| Crystal | Space group | System | Theory | Remark | Result |
|---|---|---|---|---|---|
| CdAlGaS$_4$ | I-4 | under biaxial strain of -3% in the (110) plane | DFT (PBEsol) | - | cell volume per atom 21.4 Å^3/atom |
| ordered Ge$_{0.4}$Si$_{0.6}$ | R-3m | - | HSEsol | - | theoretical minimum direct band gap 1.672 eV |
| SnGe$_2$SiO$_8$ | Imm2 | under biaxial strain of +1.5% in the (100) plane | DFT (PBEsol) | - | cell volume per atom 10.0 Å^3/atom |
| NdV8Pd4 | I4/mmm | - | DFT (PBE) | - | formation energy per atom -0.05 eV per atom |
| In$_2$Ga$_3$AlAs$_6$ | Cm | under uniaxial strain of -1% in the [100] direction | PET-OMat-S (machine-learned potential) | - | elastic strain energy 0.800 meV per atom; applied uniaxial stress (σ > 0 for tension) -0.988 GPa |
| AlB$_2$N$_3$ | P6$_3$/mmc | P = 3 GPa | SevenNet-l3i5+D3(BJ) (machine-learned potential) | without LO-TO splitting | highest optical phonon frequency at Γ 1392 cm-1 |
| PtAgCu | Imm2 | at 3 GPa | PET-OMat-S (machine-learned potential) | - | cell volume per atom 14.8 Å^3/atom |
| FeCoPd2 | I-4m2 | - | MACE-MPA-0 (machine-learned potential) | - | formation energy per atom 0.00 eV per atom |